Simulation summary

Task: estimate the PET-OMat-S (machine-learned potential) result for Al2AgCu5 [P4/mmm].
Answer: stiffness matrix element C44 77.64 GPa, Voigt-Reuss-Hill Poisson ratio ν_VRH 0.380, polycrystalline longitudinal sound velocity 4.663 km s⁻¹, vt (polycrystal) 2.052 km s⁻¹ and ΘD (elastic) 291.9 K

Q: What does PBEsol give for AgMgSn [I4mm]?
A: The stiffness matrix element C44 is 6.06 GPa, the unscreened plasma energy averaged over polarisation directions is 8.170 eV, the intraband plasma frequency ωp (E ∥ ab) is 8.461 eV, the c-axis Drude plasma frequency is 7.555 eV, the product of resistivity and electron mean free path, averaged over directions is 9.161 10⁻¹⁶ Ω m² and the ρλ perpendicular to the c-axis is 8.827 10⁻¹⁶ Ω m².

Q: What does PBEsol give for BaSrZnAg [F-43m]?
A: The stiffness matrix element C44 is 18.24 GPa, the unscreened plasma energy averaged over polarisation directions is 4.211 eV, the product of resistivity and electron mean free path, averaged over directions is 14.41 10⁻¹⁶ Ω m², the Voigt-Reuss-Hill Poisson ratio ν_VRH is 0.267, the polycrystalline longitudinal sound velocity is 2.988 km s⁻¹ and the vt (polycrystal) is 1.685 km s⁻¹.

Task: estimate the PET-OMat-S+D3(BJ) (machine-learned potential) result for BeCu2Br4 [I-42m].
Answer: stiffness matrix element C44 19.61 GPa, Γ-point frequency of the computational cell's topmost phonon branch 481.4 1/cm, Voigt-Reuss-Hill Poisson ratio ν_VRH 0.329, polycrystalline longitudinal sound velocity 3.195 km s⁻¹, vt (polycrystal) 1.613 km s⁻¹ and ΘD (elastic) 189.8 K

Task: estimate the MACE-MPA-0 (machine-learned potential) result for Ir7Rh2 [P-31m].
Answer: stiffness matrix element C44 194.5 GPa, Voigt-Reuss-Hill Poisson ratio ν_VRH 0.279, polycrystalline longitudinal sound velocity 5.866 km s⁻¹, vt (polycrystal) 3.247 km s⁻¹ and ΘD (elastic) 443.8 K

Task: estimate the PET-OMat-S (machine-learned potential) result for Ti3MoC3N [R3m].
Answer: stiffness matrix element C44 187.4 GPa, Voigt-Reuss-Hill Poisson ratio ν_VRH 0.232, polycrystalline longitudinal sound velocity 9.194 km s⁻¹, vt (polycrystal) 5.428 km s⁻¹ and ΘD (elastic) 828.6 K

Task: estimate the MACE-MPA-0 (machine-learned potential) result for Zr2MgIn [I4/mmm].
Answer: stiffness matrix element C44 76.11 GPa, Voigt-Reuss-Hill Poisson ratio ν_VRH 0.284, polycrystalline longitudinal sound velocity 4.840 km s⁻¹, vt (polycrystal) 2.660 km s⁻¹ and ΘD (elastic) 314.7 K

Task: estimate the PET-OMAD-S (machine-learned potential) result for SrPt3Ga4 [P4/mmm].
Answer: stiffness matrix element C44 28.88 GPa, Voigt-Reuss-Hill Poisson ratio ν_VRH 0.405, polycrystalline longitudinal sound velocity 3.530 km s⁻¹, vt (polycrystal) 1.409 km s⁻¹ and ΘD (elastic) 178.6 K